formula; symmetry; system; functional; remark; result
elementary step SiH2Br* + * → SiHBr* + H* on tetragonal WSi2(112) with Si termination; -; -; harmonic transition-state theory on optB88-vdW//rev-vdW-DF2; "the same calculation in rev-vdW-DF2 missed its lab check on barriers; the surface itself rearranges"; "log10 of the forward rate constant in s⁻¹ (200 °C) 6.6; log10 of the forward rate constant in s⁻¹ (300 °C) 7.5; log10 of the forward rate constant in s⁻¹ (400 °C) 8.2; log10 of the backward rate constant in s⁻¹ (300 °C, per site at unit coverages) 4.9"
h-BN; P63/mmc, No. 194; interstitial silicon; r²SCAN+rVV10 with HSE06 band edges; "a lower state may be missing; a charge may not be stable"; lowest stable charge -3 e
diamond (C); -; interstitial hydrogen, N↑ − N↓ equivalent to 1 μB at q = 0 and 0 μB at q = -1; DD-r²SCAN; such values missed their lab check; "relaxation energy (charge 0, from the geometry of charge -1) 0.11 eV; Huang Rhys factor (charge 0, from the geometry of charge -1) 0.97; effective phonon energy (charge 0, along the 0/-1 configuration coordinate) 118 meV; relaxation energy (charge -1, from the geometry of charge 0) 0.12 eV; Huang Rhys factor (charge -1, from the geometry of charge 0) 1.0; effective phonon energy (charge -1, along the 0/-1 configuration coordinate) 120 meV"
substitutional N on the O site in amorphous In-Zn-O (In:Zn = 5:1); -; parent site O, CN = 4: Zn 2.07 Å, In 2.16 Å, In 2.19 Å, In 2.33 Å, Fermi level: CBM, references: ½N2, ½O2; DD-PBE0; "a learned potential made the glass; not checked against measurements, and a related check on crystals missed; one site in one model"; formation energy (charge -1) 3.89 eV
otherwise bare Si(001)-(2×1) with one P atom immediately beneath the site; -; "reaction PH2* → PH* + H* (decomposition of an adsorbed fragment; the group's H moves to a surface Si atom that is two bonds from its site, and its P atom bonds to a surface Si atom that is two bonds from its site) at the two atoms of one dimer (Si-PH2 and Si-H), slab model with a 2.36 nm² lateral cell"; RPBE//r²SCAN+rVV10; "r2SCAN+rVV10 missed its lab check on barriers; a bare dimer is flat rather than buckled in some state"; "activation barrier 0.82 eV; reverse barrier 0.93 eV"
TiN; -; sulfur incorporated on the nitrogen sublattice adjacent to a vacant nitrogen site, most stable configuration on the diffusion path; RPBE; "a rival form or path lies close; not checked against measurements"; "lowest principal value of the elastic dipole (positive if it expands the crystal) 17.0 eV; middle principal value of the elastic dipole (positive if it expands the crystal) 18.7 eV; highest principal value of the elastic dipole (positive if it expands the crystal) 20.4 eV"
Ru(0001) with 1 ML of H in fcc sites; -; "N atom (bonded to 2 C and Hf; N-C 1.45 Å, N-Hf 2.05 Å; one of 2 alike) of intact adsorbed Hf(NMe2)4, at a coverage of 0.99/nm²"; PBEsol ΔSCF on r²SCAN+rVV10 geometries; "its lab check passed, but had no case like this; partly dissociated, with a bond stretched by over 18%; a bond of the surface opens; the hole is probably overscreened in this small cell; a charge-transfer final state, so the main line may lie higher"; core-level N 1s binding energy (from the Fermi level, calibrated to one measured line) 397.81 eV
rock-salt TaC; Fm-3m, No. 225; fluorine incorporated on the carbon sublattice; DFT-PBEsol; not checked against measurements; "change in formation energy at a hydrostatic volume change of -1.5% 155 meV; change in formation energy at a hydrostatic volume change of +1.5% -160 meV; change in formation energy at -2% biaxial strain in the (001) plane 314 meV; change in formation energy at +2% biaxial strain in the (001) plane -381 meV; change in formation energy at -1% strain under uniaxial stress along [100] 73 meV; change in formation energy at +1% strain under uniaxial stress along [100] -80 meV"
pyridine adsorbed on Si(100)-(2×1), with one H on each dimer atom; -; 0.85 intact molecules per nm²; CCSD(T)-corrected RPA+rSE//r²SCAN+rVV10; not checked against measurements; adsorption energy (negative if bound) -0.30 eV
isolated neutral Se–Cd diatomic system; -; head-on impact, CM-frame energies, lowest electronic state obtained; scalar-relativistic PBE0; not checked against measurements; "distance of closest approach (at 1 eV) 1.944 Å; distance of closest approach (at 3 eV) 1.829 Å; distance of closest approach (at 10 eV) 1.626 Å; distance of closest approach (at 30 eV) 1.394 Å; distance of closest approach (at 100 eV) 1.126 Å; distance of closest approach (at 300 eV) 0.898 Å"
a-In-Ga-O (cation ratio In:Ga = 3:1); -; In atom (bonded to 5 O at 2.07 to 2.32 Å) (the higher in coupling of 2 such), quenched structure 4, no defects; r²SCAN with semicore states; "such values missed their lab check, which had only other elements; a learned potential made the glass"; quadrupole coupling C_Q of ¹¹⁵In 440 MHz
amorphous SiCN:H with a hydrogen content of 39 at.% (simulation cell Si36N22C28H54); -; one CO molecule; PBE0-D3(BJ) on r²SCAN+rVV10 geometries; "not checked against measurements; the glass is a bond-switching model; for the intact gas, which may also react with the glass"; solution energy at the lowest site (from the free gas, negative if bound, median over 5 cells) -0.30 eV
bare Mo(110) surface; -; Cl atom (bonded to 3 Mo of the surface) of the adsorbed product of the step MoCl5 → MoCl4* + Cl*, at a coverage of 0.89/nm²; r²SCAN on r²SCAN+rVV10 geometries; the product may have lower forms; "Bader charge of Cl (ground state) -0.63 e; Bader charge of Cl (with the core hole, counting its charge) -0.11 e; adsorbate's gain of Bader electrons with the core hole (which overstates the charge transfer) 0.55"
an O vacancy near the interface of amorphous Al2O3 on amorphous InGaZnO4; -; 5.1 Å into the amorphous Al2O3 from interface 1, total charge +2, reaction: H in the O vacancy + H on a nearby anion → the vacancy + H2; HISS; "one path at one site in one model; not checked against measurements"; "forward barrier 1.82 eV; reverse barrier 0.53 eV; reaction energy (final less initial state) 1.29 eV"
gas-phase dissociative ionization e⁻ + LaCl3(SMe2) → LaCl2(SMe2) + Cl⁺ + 2 e⁻; -; -; r²SCAN-D4//ωB97X-D3(BJ); not checked against measurements; thermochemical threshold energy at 0 K 18.54 eV
CH2OH adsorbed on Co(0001); -; -; RPBE//rev-vdW-DF2; the same calculation in rev-vdW-DF2 missed its lab check; formation energy (against CH4(g), H2O(g) and H2(g)) 2.09 eV